First-principles data

According to ωB97X-D3(BJ), gaseous GeEt3⁺ (singlet, cation of: triethylgermanium) has a Ge Hirshfeld charge of 0.68 e and a net charge on each ethyl moiety from Hirshfeld population analysis of 0.11 e.
At the ωB97X-D3(BJ) level, gaseous Ge(OH)(dmap)⁺ (doublet, cation of: (1-dimethylamino-2-propoxo)(hydroxo)germanium) shows a Ge Hirshfeld charge of 0.59 e, a Hirshfeld charge on the hydroxyl group of -0.07 e, a Hirshfeld charge on the 1-dimethylamino-2-propoxo ligand of 0.48 e, a net Hirshfeld spin population at the Ge site of 0.61, a Hirshfeld fragment spin population ρ_spin of the hydroxo ligand of 0.16 and a Hirshfeld spin population on the 1-dimethylamino-2-propoxo ligand of 0.23.